Calculated properties

formula & case & method & WF [eV] \\
\hline
B2 NiGa & (221)-oriented surface, spin-unpolarized & r2SCAN & 4.7 \\